Simulation summary

In8N3As5 in I-4m2, tetragonal, neutral vacant As site (site 1 of 2), supercell size: 32 atoms by HSEsol => near-Fermi-level density of states (DOS, window half-width ≈ 0.4 eV) 0.103 states/eV per atom
WCo2Ni in I-4m2, neutral Co-on-W antisite, 36-atom cell, from the pure elements by DFT-r2SCAN => E_form -0.09 eV
In3Al4P4Sb3 in R3m, rhombohedral by OFR2 => near-Fermi-level density of states (DOS, window half-width ≈ 0.4 eV) 0.123 states/eV per atom
ordered Mg0.8Zn0.2S0.2Te0.2Se0.6 in P1, triclinic by r²SCAN+rVV10 => atomic volume 25.8 Å³ per atom